1. K2Fe2Sn2O7 (space group P-1): PBE+U net spin moment 0.00 μB/atom
2. TaMo3 (space group Pmma): EAM (force field) atomic volume 16.1 A^3/atom
3. Co3PdNi2 (space group P3m1): EAM (force field) wavenumber of the lowest-lying optical phonon at the Brillouin zone centre (negative if imaginary) 59.12 cm⁻¹
4. NbTi3O8 (space group C2/m), +1.2% biaxial strain in the (001) plane: LAK calculated energy gap 0.00 eV
5. ZrVC2 (space group P4/mmm): r2SCAN density of states at the Fermi level 0.486 states/eV per atom, ⟨vF⟩ 4.084 10⁵ m/s
6. BaCu2SnSe4 (space group Ama2): PBE first-shell Se bond distance (max.) 2.614 Å
7. AgHg (space group P213): revTPSS electronic DOS in a window of about ±0.2 eV centered on the Fermi energy 0.273 states/eV per atom
8. ZrSiC2 (space group P3m1), -1.6% biaxial strain in the (0001) plane: PBEsol (remark: without LO-TO splitting) top zone-centre optical mode 834 cm⁻¹
9. MgGe2HfO5 (space group P3m1): r²SCAN+rVV10 enthalpy of formation -2.08 eV/atom
10. In6Se5S, 2D sheet, in-plane εxx = εyy = +2%: PBE effective mass of electrons 0.18 mₑ
11. MgP2O6 (space group C2/c): LDA calculated energy gap 5.74 eV
12. MnFe4Co5 (space group P2/m): r²SCAN+rVV10 calculated energy gap 0.00 eV
13. LiCl (space group P63mc): PET-OMat-S (machine-learned potential) bulk modulus K 24 GPa; vs lab value: LiCl (rock salt, Fm-3m): bulk modulus 31.68 GPa (295 K, adiabatic, ultrasonic pulse)
14. GeSiO4 (space group Cmmm): r2SCAN (remark: doubtful: it includes the strain energy of another functional's geometry) enthalpy of formation -2.35 eV/atom
15. Na2In2S3 (space group C2/m): PET-MAD-S 1.6 (machine-learned potential) wavenumber of the lowest-lying optical phonon at the Brillouin zone centre (negative if imaginary) -66.43 cm⁻¹
16. L10 NiFe (space group P4/mmm), +1.6% uniaxial strain along [001], other dimensions held: SevenNet-0 (machine-learned potential) energy relative to the unstrained structure 2.073 meV per atom, longitudinal stress in uniaxial tension (+) or compression (−) 3.623 GPa
17. GeBiSbTe4, 2D sheet, in-plane εxx = εyy = -2%: WC (remark: doubtful) EA 3.93 eV
18. Rb4Cl3Br (space group Pmmm): r2SCAN calculated minimum vertical band gap 5.676 eV
19. InAlN2 (space group P3m1), -1.5% uniaxial strain along [0001]: PBE0@PBE calculated energy gap 2.50 eV; vs lab value: Al0.5In0.5N (alloy, wurtzite, P63mc): optical gap 2.56 eV (film, sputtered on sapphire, degenerate n-type 10^20-10^21 cm-3, Burstein-Moss shifted)
20. WTiSi2 (space group Pmc21): LAK electronic DOS in a window of about ±0.2 eV centered on the Fermi energy 0.654 states/eV per atom
21. KLaTiNbO6 (space group F-43m), at 2.5 GPa: PBEsol atomic volume 12.1 A^3/atom
22. Fe3Ni3Si2 (space group Pmmm): r2SCAN net spin moment 1.00 μB/atom
23. Ga2Al2SbPAs2 (space group Aem2), (010) biaxial strain, ε = -3%: PBEsol atomic volume 22.6 A^3/atom
24. TaTiSi4 (space group Amm2), using the ZrTiSi4 cell parameters: PBE calculated energy gap 0.00 eV